Calculations on Mg3Se2S (P63/mmc) (ion: Mg, by: vacancy, directions: 3) with a learned potential (on structures that it relaxed and DFT didn't) yield a migration barrier for Mg by vacancies in all three directions, by a learned potential of 0.95 eV.